Calculated properties

r2SCAN predicts that Cl diffusion along the Σ27 (115)[1-10] symmetric tilt grain boundary in fcc Cu (remark: this method missed its lab check) has a substitutional Cl energy relative to the most stable Cl site there of 0.00 eV, an energy of the Cl_Cu–v_Cu pair above the most favourable Cl configuration there of 0.24 eV and a relative energy of the Cl interstitial or interstitialcy, referenced to the most stable Cl state there of 0.58 eV.

r2SCAN gives an In atom (bonded to 6 O at 2.15 to 2.28 Å) in amorphous InGaZnO_x (In/Ga/Zn molar ratio 5/1/3) (pristine, quenched model 5) (remark: such values missed their lab check, which had only other elements; a learned potential made the glass; the sign means little, as η is near 1) a ¹¹⁵In NQCC (C_Q) of -73 MHz and a quadrupolar asymmetry of 0.94.

PBEsol + non-self-consistent spin-orbit coupling on rescaled r2SCAN geometries gives an unsupported (112) film with a thickness of 0.7 nm, made of Al3Hf (I4/mmm) (Al3Ti-type (D0₂₂), 3 atomic layers, at 300 K, current direction [1-10]) (remark: not checked against measurements) a ballistic electrical conductance per unit transverse length of 4.44 G₀/nm, a ballistic electrical conductance divided by cross-section area of 0.489 ×10¹⁵ S/m², a ballistic conductance per area normalized to the bulk value of 1.07 and a conductivity relative to bulk at the same constant relaxation time of 0.474.

DD-r2SCAN predicts that a tin–carbon defect pair (Sn_{C}–C_{i}) in cubic diamond (C) (lowest-energy structure taken separately for each charge) (remark: depends on the cell's size) has a relaxation volume for q = -1, E_F at the VBM of 27.2 Å3, a relaxation volume of the defect with charge -1, electron chemical potential at the CBM of 26.3 Å3, a lower bound over defect orientations of the formation energy change per unit tensile biaxial strain in the (001) plane, charge -1, Fermi level at VBM of -1643 meV/%, a (dE_f/dε_∥)_max over orientations, (001) biaxial strain, tension positive, q = -1, E_F = E_VBM of -975 meV/%, a minimum ∂E_form/∂ε over orientations, uniaxial tension along [110] with lateral relaxation, charge state -1, Fermi level at E_v of -887 meV/% and an upper limit over orientations of the formation energy vs. tensile strain slope, uniaxial stress along [110], charge -1, Fermi energy at the valence band edge of -428 meV/%.

r2SCAN gives a vacant Ga site near the interface of Al2O3 on a GaAs(001) substrate with Ga termination (6.1 Å into the GaAs from interface 1, the upper cation-terminated (001) face of GaAs against Al2O3, site bonded to 4 As) (remark: one site in one model; not converged with the cell's size; the same calculation in HSE06 missed its lab check) a -2/-3 CTL relative to the GaAs VBM of 0.53 eV.

r2SCAN+rVV10 on rev-vdW-DF2 geometries gives an ordered monolayer of the thiol C11H24S (R-SH → RS* + ½ H2, R = undecyl) on adsorbate-free Rh(111) surface (remark: this kind of calculation missed its lab check) a packing density with the lowest energy per molecule among 4.02, 4.6 and 5.36 of 4.02 molecules/nm².

ωB97M-V/SMD//B3LYP-D4 gives the second transition state in the aqueous cleavage of the Ga-O bond of Ga(OH)2(H2O)-OIn(OH)2(H2O) (a cluster model of an oxide of In, Ga, Zn or Sn, such as IGZO or ITO) by H2O2 (keeping its O-O bond) (3 further explicit waters, etchant at 1 mol/L, a path on which the metal first binds the new group; at this point: Ga-O breaks) a Wiberg bond index (WBI) for the Ga-O bond to the departing group of 0.13.

PBEsol gives tetragonal (P42/nmc) ZrO2 with Er on 6.25% of the cation sites and compensating vacancies on 1.56% of the O sites (clamped to the polar phase's (001) plane at 0% biaxial strain, in its own lowest orientation, one quasi-random Zr30Er2O63 cell) (remark: the same calculation in r2SCAN+rVV10 missed its lab check) a relative energy with respect to the ferroelectric Pca2_1 film of 10.3 meV per formula unit.

PBEsol ΔSCF on r2SCAN geometries predicts that a lanthanum–yttrium defect pair (La_{Zr}–Y_{Zr}) in baddeleyite (ZrO2) (charge 0, atom: Y with 7 O at 2.13 to 2.47 Å, part of the defect) (remark: such values missed their lab check, which had only other elements) has an Y 3d binding energy minus that of yttrium substituting for zirconium in charge state -1 of 0.45 eV.

PBEsol at r2SCAN's lattice predicts that an aluminum–nitrogen defect pair (Al_{Y}–N_{O}) in cubic Y2O3 (C1-symmetric defect with net charge +4) has an average distance between the defect N atom and 2 neighboring O atoms of 1.351 angstrom and an average distance between the defect Al atom and 3 neighboring O atoms of 1.761 angstrom.

HSE06 ΔSCF gives an N atom (bonded to 3 Si at 1.72 to 1.79 Å; 4.8 Å from the defect's centre; 5.3 Å into the amorphous Si3N4 from the interface at the N face (000-1) of GaN) at an N vacancy (charge +1; 5.1 Å into the amorphous Si3N4 from the interface at the Ga face (0001) of GaN) in a stack of GaN/Si3N4 heterostructure formed on the polar surfaces of GaN (remark: atoms' shifts narrowly missed their lab check; one small model of the interface; includes a wider rearrangement of the stack; atoms move off their sites; a lower structure may be missing) a N 1s chemical shift relative to the same atom in the absence of the defect of 0.12 eV.

r2SCAN + harmonic transition-state theory predicts that a regular Si-Si bond near the interface of SiO2 on relaxed Si0.5Ge0.5(001) (0.7 Å into the Si0.5Ge0.5 from interface 2, total charge 0, reaction: Si-Si + HF → Si-F + H-Si) (remark: one path at one site in one model; only H's modes are counted; no tunnelling; not checked against measurements) has a forward H/D kinetic isotope effect at 125 °C of 4.4, a forward H/D kinetic isotope effect at 400 °C of 2.5, a reverse H/D kinetic isotope effect at 125 °C of 2.3 and a reverse H/D kinetic isotope effect at 400 °C of 1.7.

HSE06 on r2SCAN geometries predicts that an O atom (bonded to 4 Ga; 3.44 Å from the defect) at an O vacancy holding two H (charge 0; as two H on metals; the missing O was bonded to 3 Ga; nearest metals Ga at 1.9 Å, Ga at 2.2 Å, Ga at 2.6 Å, Ga at 2.7 Å and Ga at 2.9 Å) in Ga2O3 with an amorphous structure (remark: such values missed their lab check; a learned potential made the glass) has a ¹⁷O QCC (C_Q) of 2.54 MHz.

transition-state theory on RPBE//r2SCAN+rVV10 gives the reaction O-H* + O-GaEt2* → (O)2GaEt* + C2H6 (later ligand exchange; following O-H* + GaEt3 → O-GaEt2* + C2H6; the grafted Ga is bonded to one O and one OH of the surface) on hydroxylated bixbyite In2O3(111), with 3.4 bridging OH per nm² (1.78 nm² cell) (remark: r2SCAN+rVV10 missed its lab check on barriers; a lower path may exist) a base-10 logarithm of the barrier-crossing rate constant in s⁻¹ at 100 °C of -5.0, a base-10 logarithm of the barrier-crossing rate constant in s⁻¹ at 200 °C of -1.0, a base-10 logarithm of the barrier-crossing rate constant in s⁻¹ at 300 °C of 1.5 and a base-10 logarithm of the barrier-crossing rate constant in s⁻¹ at 400 °C of 3.3.

PBEsol gives the band of the Si-O stretch of OH bonded to Si (mixed with the motion of the slab's own bonds; the higher in wavenumber of 2 such; 3 modes per cell) at the reacting site before the step O-Hf(C5H5)2Cl* + H2O → O-Hf(C5H5)2(OH)* + HCl (earlier: HfCp2Cl2 binds at O-H and loses Cl as HCl) on low-cristobalite SiO2(101) (single-silanol coverage: 4.9 nm⁻²) (cell covering 1.6 square nanometres) (remark: not checked against measurements) an infrared band strength per cell for out-of-plane polarisation of 90 km/mol.

r2SCAN+rVV10 predicts that the reaction Zr* + 4 F* + 2 CF3COOH(g) → Zr vacancy + ZrF2(CF3COO)2(g) + 2 HF(g) at a top Zr atom (originally bonded to 6 F) on β-ZrF4 (100) surface (simulation cell with a 1.54 nm² cross-section parallel to the surface) (remark: this method missed its lab check on which materials etch) has a ΔE_overall per atom removed of 3.89 eV.

harmonic transition-state theory on rev-vdW-DF2 predicts that SiCl4(ads) → SiCl3(ads) + Cl(ads) on Si-terminated TaSi2(10-12), N(CH3)2-precovered at 3.9 nm⁻² (1.53 nm² of surface per periodic cell) (remark: this method missed its lab check on clean surfaces' barriers; the barrier may be too low, as DFT didn't follow the whole path; may be too fast, as any rise to the separated fragments isn't counted) has a log10(k_f/s⁻¹) at 200 °C of 1.0, a log10(k_f/s⁻¹) at 300 °C of 3.2, a log10(k_f/s⁻¹) at 400 °C of 4.7 and a log10 of the reactive sticking coefficient at 300 °C, neglecting site blocking by the layer of -9.6.

HSE06 gives chromium incorporated on the cadmium sublattice (Cr_{Cd}) in CdTe (remark: spin-orbit coupling matters here, and is left out; less sure for a partly filled d or f shell; a charge may not be stable; this method missed its lab check) a transition level ε(0/+) measured from the VBM of 0.03 eV and a transition level ε(0/+) measured down from the CBM of 1.54 eV.

RPBE//rev-vdW-DF2 predicts that the Ni(CH2CHCH2)2* → Ni(CH2CHCH2)(CH2CHCH)* + H* step on Ni-terminated δ-Ni2Si(100), indexed with b < a < c, at an Cl precoverage of 5.7 nm⁻² (1.05 nm² of surface per periodic cell) (remark: the reactant is unbound in this method, so this means little) has an activation energy (E_a) relative to the adsorbed reactant state of 1.19 eV.

PBEsol (partly with r2SCAN force constants) + T-matrix gives indium incorporated on the zinc sublattice (In_{Zn}) in ZnO (q = +1) (remark: not checked against measurements; the defect's scattering is probably a little low; a charged defect's resonance can depend on the cell's size) a lowest resonance frequency in phonon scattering from the phase shifts, including broad resonances of 2.3 THz.

DD-r2SCAN + one-dimensional multiphonon theory with HSE06 coupling gives a hafnium–oxygen defect pair (Hf_{Si}–O_{i}) in β-Si3N4 (spin magnetic moments of 1 and 0 μB in charge states -1 and -2, respectively, metastable in charge state -1) (remark: one charge is never the lowest (negative U); from an extrapolated curve; other routes probably dominate; such values missed their lab check badly, and real capture can be far faster) a direct nonradiative multiphonon hole capture cross section at T = 300 K, initial charge state -2 of 8.2e-18 cm².

HSE06 gives a silicon vacancy near the interface of HfO2/SiO2 on Si0.5Ge0.5(001) coherently strained to Si (7.4 Å into the Si0.5Ge0.5 from interface 1, the upper (001) face of Si0.5Ge0.5 against SiO2, at a site bonded to 4 Si, Fermi level at the VBM of Si0.5Ge0.5, against Si) (remark: one site in one model; a nearby site is lower; a lower state of another sort isn't counted; not converged with the cell's size; not checked against measurements) an E_f (q = -1) of 3.93 eV.

HSE06 on r2SCAN geometries predicts that an O atom (bonded to 3 In; to 3 In and 1 Zn without the defect; 3.72 Å from the defect) at an O vacancy (charge +2; the missing O was bonded to 3 In; nearest metals In at 2.3 Å, In at 2.3 Å, In at 2.4 Å, Zn at 3.1 Å and In at 3.6 Å) in non-crystalline In-Zn oxide of metal composition In:Zn = 2:1 (remark: such values missed their lab check; a learned potential made the glass) has a ¹⁷O QCC (C_Q) of 5.35 MHz.

r2SCAN gives a Ga atom (bonded to 5 O; to 4 O without the defect; 2.60 Å from the defect) at interstitial H (charge +1; as a hydroxyl; nearest metals Ga at 2.6 Å, Ga at 2.6 Å, In at 2.7 Å, Zn at 2.8 Å and Ga at 2.8 Å) in amorphous InGaZnO_x (In/Ga/Zn molar ratio 2/3/1) (remark: such values missed their lab check; a learned potential made the glass; includes a lasting rearrangement of the glass) a quadrupole interaction constant C_Q of the ⁷¹Ga nucleus of 33.5 MHz and a quadrupolar asymmetry of 0.46.

PBEsol on HSE06 geometries predicts that a beryllium–carbon defect pair (Be_{Al}–C_{N}) in AlN (charge +1, spin 1/2, about Cs symmetry, nucleus: Al with 4 N at 1.87 to 2.02 Å, 3.0 Å from the atom with the most spin, mean of 2 alike) (remark: this charge is never the stable one) has a ²⁷Al quadrupolar coupling constant of 9.30 MHz and a Voronoi spin population of the atom of 0.019 electrons.

transition-state theory with Eckart tunneling on ωB97M-V//ωB97X-D3(BJ) predicts that the gas-phase abstraction Ti(CH3CH(CH3)O)4 + H → Ti(CH3CH(CH3)O)3(CH3C(CH3)O) + H2 (remark: not checked against measurements) has a log10 k at 100 °C (high-pressure limit, k in cm³ molecule⁻¹ s⁻¹) of -12.4, a log10 k at 200 °C (high-pressure limit, k in cm³ molecule⁻¹ s⁻¹) of -12.0, a log10 k at 300 °C (high-pressure limit, k in cm³ molecule⁻¹ s⁻¹) of -11.7 and a log10 k at 400 °C (high-pressure limit, k in cm³ molecule⁻¹ s⁻¹) of -11.5.

r2SCAN predicts that an O atom (bonded to 2 In and 1 Ga; to 3 In and 1 Ga without the defect; 3.72 Å from the defect) at an O vacancy (charge +2; the missing O was bonded to 3 In and 1 Ga; nearest metals In at 2.0 Å, In at 2.1 Å, Ga at 2.3 Å, In at 2.5 Å and Ga at 3.3 Å) in non-crystalline In-Ga oxide of metal composition In:Ga = 1:1 (remark: such values missed their lab check; a learned potential made the glass) has a ¹⁷O QCC (C_Q) of 5.82 MHz and a quadrupolar asymmetry of 0.33.

HSE06 gives a Si atom (bonded to 1 F at 1.58 Å and 3 O at 1.61 Å; bonded to the added F; 5.7 Å into the amorphous SiO2 from the other interface) at a Si dangling bond (backed by three O) with added F (charge 0; 5.6 Å into the amorphous SiO2 from the interface) in a stack of N-incorporated SiO2 on Si(001) (remark: one small model of the interface) an IAO partial charge on Si in the ground state of 1.89 e.

LDA predicts that lutetium-doped HfO2, monoclinic P21/c polymorph, 6.25% cation-site substitution, 1.56% of O sites vacant as compensation (epitaxially strained to the (001) plane of the polar phase at 0% biaxial strain, in its own lowest-energy orientation, single Hf30Lu2O63 SQS) (remark: not checked against measurements) has a relative energy with respect to the ferroelectric Pca2_1 film of -37.7 meV per formula unit.

optB88-vdW//rev-vdW-DF2 gives the decomposition of Al(CH3)2Cl* to Al(CH3)Cl* + CH3* on the (111) face of Al3Sc terminated by both aluminum and scandium and carrying 16.4 Al adatoms per square nanometer (1.16 nm² of surface per periodic cell) (remark: the same calculation in rev-vdW-DF2 missed its lab check on clean surfaces' barriers; the surface itself rearranges; an adsorbed state may be short-lived; the saddle has no imaginary mode on a rigid slab) an activation energy (E_a) relative to the adsorbed reactant state of 0.23 eV.

HSE06+D3(BJ)//r2SCAN+rVV10 gives a single Sn adatom on bare GaN(10-10) (remark: the same calculation in r2SCAN+rVV10 missed its lab check on metal adatoms) an E_ads (vs. isolated atom, negative = bound) of -2.943 eV.

harmonic transition-state theory on optB88-vdW//rev-vdW-DF2 predicts that decomposition of adsorbed Mo(CH2CHCH2)(CO)2 to adsorbed Mo(CH2CHCH2)(CO) and adsorbed CO on the Mo(111) surface (remark: the same calculation in rev-vdW-DF2 missed its lab check on barriers; a lower minimum than the products' lies just after the saddle) has a log10 of the reverse reaction rate per site in s⁻¹ at unit coverages and 300 °C of 12.1.